First-principles data

WNi2Al (space group Fm-3m)
functional: PBEsol
ΔEf: -0.16 eV atom⁻¹

CuMn2BiSe4 (space group Cm)
functional: MACE-MPA-0+D3(BJ) (machine-learned potential)
ΔEf: -0.31 eV atom⁻¹

B4N3As (space group Amm2)
functional: vdW-DF-cx
remark: doubtful: it includes the strain energy of another functional's geometry
ΔEf: -0.43 eV atom⁻¹

GaInO3 (space group R-3)
functional: PBEsol
ΔEf: -1.79 eV atom⁻¹

MgCuAl4O8 (space group F-43m)
functional: PBE
remark: doubtful: it includes the strain energy of another functional's geometry
ΔEf: -2.63 eV atom⁻¹

MnGa2O4 (space group Fd-3m)
functional: revPBE
remark: doubtful: it includes the strain energy of another functional's geometry
ΔEf: -1.68 eV atom⁻¹

SnSiGeO6 (space group P2)
functional: TPSS
remark: doubtful: it includes the strain energy of another functional's geometry
ΔEf: -1.89 eV atom⁻¹

hexagonal tungsten carbide (space group P-6m2)
functional: PBE
ΔEf: -0.22 eV atom⁻¹
experiment: formation enthalpy -38.07 kJ/mol (298 K)

Hf4NbN5 (space group I4/mmm)
functional: PET-OMat-S (machine-learned potential)
ΔEf: -1.65 eV atom⁻¹

NbVSi2 (space group Immm)
functional: vdW-DF-cx
remark: doubtful: it includes the strain energy of another functional's geometry
ΔEf: -0.33 eV atom⁻¹

Ba2SbNbO6 (space group P4/mmm)
functional: PBEsol
remark: doubtful: it includes the strain energy of another functional's geometry
ΔEf: -2.47 eV atom⁻¹

TaSbO5 (space group Amm2)
functional: PBE
ΔEf: -1.86 eV atom⁻¹

Li2H2PCl (space group Pm)
functional: vdW-DF
remark: doubtful: it includes the strain energy of another functional's geometry
ΔEf: -0.74 eV atom⁻¹

W3MoS12 (space group P4mm)
functional: PBEsol
ΔEf: -0.04 eV atom⁻¹

Pb3ZnS4 (space group R-3m)
functional: SCAN
remark: doubtful: it includes the strain energy of another functional's geometry
ΔEf: -0.57 eV atom⁻¹

Ga5P2As3 (space group Imm2)
functional: PET-MAD-S 1.6+D3(BJ) (machine-learned potential)
ΔEf: -0.47 eV atom⁻¹

LaCd4 (space group I4/mmm)
functional: PBEsol
ΔEf: -0.26 eV atom⁻¹

Ge5SiN8 (space group R-3m)
functional: PBE+D3(BJ)
remark: doubtful: it includes the strain energy of another functional's geometry
ΔEf: -0.33 eV atom⁻¹

Fe2CoNi (space group P2/m)
functional: r2SCAN
remark: doubtful: it includes the strain energy of another functional's geometry
ΔEf: -0.06 eV atom⁻¹

Sr2WReO6 (space group Fm-3m)
functional: PBEsol
ΔEf: -2.31 eV atom⁻¹

Sr2SnTiO6 (space group Fm-3m)
functional: SevenNet-l3i5 (machine-learned potential)
ΔEf: -2.67 eV atom⁻¹

Cd2HfSnO6 (space group P4/mmm)
functional: PBE
ΔEf: -1.65 eV atom⁻¹

Ta3FeAl2C (space group Fd-3m)
functional: PBE
ΔEf: -0.54 eV atom⁻¹

GaAl (space group R-3m)
functional: PBEsol
ΔEf: 0.01 eV atom⁻¹

HfScTi2Si4 (space group Pm)
functional: PBEsol
ΔEf: -0.85 eV atom⁻¹

TaWRh6 (space group P4/mmm)
functional: vdW-DF-cx
ΔEf: -0.43 eV atom⁻¹

Ti2PtZn (space group P4mm)
functional: PBE
ΔEf: -0.54 eV atom⁻¹

Cs2CuAlBr6 (space group Fm-3m)
functional: r2SCAN
ΔEf: -1.48 eV atom⁻¹

Si3Sn (space group Fm-3m)
functional: PET-OMat-S (machine-learned potential)
ΔEf: 0.62 eV atom⁻¹

Li2HgI4 (space group P-42m)
functional: PET-OMAD-S (machine-learned potential)
ΔEf: -0.95 eV atom⁻¹

SbHF2 (space group P4/mmm)
functional: PBE
ΔEf: -1.31 eV atom⁻¹

Hf3TiO8 (space group P-4m2)
functional: PBEsol
ΔEf: -3.46 eV atom⁻¹